Simulation summary

polar orthorhombic (Pca21) HfO2 with Sc on 12.5% of the cation sites and compensating vacancies on 3.12% of the O sites, clamped to the polar phase's (111) plane at -2% biaxial strain, in its own lowest orientation, one quasi-random Hf28Sc4O62 cell; DFT-LDA (remark: not checked against measurements); total energy difference with respect to the Pca2_1 ferroelectric film: -1.0 meV per formula unit
tetragonal ZrO₂ (P42/nmc), pinned to the (011) surface mesh of the polar phase at +1% biaxial strain, own lowest-energy film orientation; r2SCAN meta-GGA (remark: the same calculation in r2SCAN+rVV10 missed its lab check); total energy difference with respect to the Pca2_1 ferroelectric film: 38.5 meV per formula unit
vacancy-compensated La-doped HfO₂ (monoclinic, P21/c) with 12.5% La on cation sites and 3.12% vacancies on O sites, coherent with the (001) plane of the polar phase at -2% biaxial strain, in its own most stable orientation, one SQS supercell (Hf₂₈La₄O₆₂); HSE06 on r2SCAN+rVV10 geometries (remark: not checked against measurements; the polar phase is strongly distorted); total energy difference with respect to the Pca2_1 ferroelectric film: -8.1 meV per formula unit
Ca:Hf₀.₅Zr₀.₅O₂ in the antipolar Pbca phase, 6.25 cation% Ca, with compensating V_O on 3.12% of O sites, coherent with the (001) plane of the polar phase at -2% biaxial strain, in its own most stable orientation, one SQS supercell (Hf₁₅Zr₁₅Ca₂O₆₂); HSE06 on r2SCAN+rVV10 geometries (remark: not checked against measurements); total energy difference with respect to the Pca2_1 ferroelectric film: -46.9 meV per formula unit
t-ZrO₂:Be (P42/nmc) with 3.12% Be on the cation sublattice and 1.56% charge-compensating V_O on the O sublattice, coherent with the (111) plane of the polar phase at 0% biaxial strain, in its own most stable orientation, one SQS supercell (Zr₃₁BeO₆₃); r2SCAN+rVV10 (remark: this method missed its lab check); total energy difference with respect to the Pca2_1 ferroelectric film: -5.6 meV per formula unit
Er-doped polar orthorhombic ZrO₂ (Pca2₁) with Er on 6.25% of cation sites and charge-compensating vacancies on 1.56% of O sites, coherent with the (001) plane of the polar phase at +2% biaxial strain, in its own most stable orientation, one SQS supercell (Zr₃₀Er₂O₆₃); r2SCAN meta-GGA (remark: not checked against measurements); total energy difference with respect to the Pca2_1 ferroelectric film: -13.8 meV per formula unit
t-Hf₀.₅Zr₀.₅O₂:Lu (P42/nmc) with 6.25% Lu on the cation sublattice and 1.56% charge-compensating V_O on the O sublattice, coherent with the (001) plane of the polar phase at -2% biaxial strain, in its own most stable orientation, one SQS supercell (Hf₁₅Zr₁₅Lu₂O₆₃); r2SCAN meta-GGA (remark: the same calculation in r2SCAN+rVV10 missed its lab check); total energy difference with respect to the Pca2_1 ferroelectric film: 21.4 meV per formula unit
polar orthorhombic (Pca21) Hf₀.₅Zr₀.₅O₂ with Ti on 12.5% of the cation sites, coherent with the (111) plane of the polar phase at 0% biaxial strain, in its own most stable orientation, one SQS supercell (Hf₁₄Zr₁₄Ti₄O₆₄); DFT (PBEsol) (remark: not checked against measurements); total energy difference with respect to the Pca2_1 ferroelectric film: 0.0 meV per formula unit
vacancy-compensated N-doped HfO₂ in the antipolar Pbca phase (anion sites 3.12% N, O sites 1.56% vacant), Hf₃₂O₆₁N₂ supercell in its lowest-energy orientation, clamped to the +2% biaxially strained (111) plane of the polar phase; r2SCAN meta-GGA (remark: not checked against measurements); total energy difference with respect to the Pca2_1 ferroelectric film: -7.4 meV per formula unit
t-HfO₂:Mg (P42/nmc) with 6.25% Mg on the cation sublattice and 3.12% charge-compensating V_O on the O sublattice, coherent with the (001) plane of the polar phase at -2% biaxial strain, in its own most stable orientation, one SQS supercell (Hf₃₀Mg₂O₆₂); DFT (PBEsol) (remark: the same calculation in r2SCAN+rVV10 missed its lab check; the tetragonal cell is distorted, and is tetragonal only on average); total energy difference with respect to the Pca2_1 ferroelectric film: 1.7 meV per formula unit
t-Hf₀.₅Zr₀.₅O₂:Sr (P42/nmc) with 3.12% Sr on the cation sublattice and 1.56% charge-compensating V_O on the O sublattice, coherent with the (111) plane of the polar phase at +3% biaxial strain, in its own most stable orientation, one SQS supercell (Zr₁₆Hf₁₅SrO₆₃); r2SCAN+rVV10 (remark: this method missed its lab check; the tetragonal cell is distorted, and is tetragonal only on average); total energy difference with respect to the Pca2_1 ferroelectric film: 0.0 meV per formula unit
t-HfO₂:Ba (P42/nmc) with 6.25% Ba on the cation sublattice and 3.12% charge-compensating V_O on the O sublattice, coherent with the (001) plane of the polar phase at +2% biaxial strain, in its own most stable orientation, one SQS supercell (Hf₃₀Ba₂O₆₂); DFT-LDA (remark: the same calculation in r2SCAN+rVV10 missed its lab check; the tetragonal cell is distorted, and is tetragonal only on average); total energy difference with respect to the Pca2_1 ferroelectric film: 4.4 meV per formula unit